DFT results

Formula  Space group  Case  Theory  Remark  Result
Ge2NiPt  Pmc2_1  (010)-oriented surface, 6.0-Å-thick slab  DFT (PBEsol)  -  mean density of states in a window of roughly ±0.2 eV centred on E_F 0.606 states/eV per atom
Al4Ti  C2/m  -  DFT (PBE)  -  mean density of states in a window of roughly ±0.2 eV centred on E_F 0.499 states/eV per atom
PdTa2S5Se  Cm  sheet, 2 layers  DFT-LDA  doubtful: the k-mesh, or the interpolation on it, may be too coarse  mean density of states in a window of roughly ±0.2 eV centred on E_F 0.144 states/eV per atom
NiPdSi2  Pmc2_1  -  DFT (PBEsol)  -  mean density of states in a window of roughly ±0.2 eV centred on E_F 0.259 states/eV per atom
CNbTa  P3m1  (11-20)-oriented surface, 7.8-Å-thick slab  DFT (PBE)  -  mean density of states in a window of roughly ±0.2 eV centred on E_F 0.637 states/eV per atom
IrSiTi  Pnma  (010)-oriented surface, 7.7-Å-thick slab  DFT-LDA  -  mean density of states in a window of roughly ±0.2 eV centred on E_F 0.783 states/eV per atom
epsilon-Au3In  -  -  PBEsol+D3(BJ)  -  mean density of states in a window of roughly ±0.2 eV centred on E_F 0.305 states/eV per atom
IrNiPd2Si2  P3m1  (11-20)-oriented surface, 4.0-Å-thick slab  DFT (PBEsol)  -  mean density of states in a window of roughly ±0.2 eV centred on E_F 0.737 states/eV per atom
Ni2MnGa  I4/mmm  (100) surface, 3.8 Å film  DFT (PBE)  -  mean density of states in a window of roughly ±0.2 eV centred on E_F 0.599 states/eV per atom; near-E_F spin polarization -7.91 %; largest atomic spin magnetic moment 3.806 Bohr magnetons
4H-NbSe2  -  2D sheet, layer count 1  r2SCAN meta-GGA  -  mean density of states in a window of roughly ±0.2 eV centred on E_F 0.866 states/eV per atom
BaGeScSi  Amm2  (010)-oriented surface, 8.5-Å-thick slab  DFT (PBE)  -  mean density of states in a window of roughly ±0.2 eV centred on E_F 0.942 states/eV per atom
AlCu  P-6m2  (11-20)-oriented surface, 7.0-Å-thick slab  DFT (PBE)  -  mean density of states in a window of roughly ±0.2 eV centred on E_F 0.313 states/eV per atom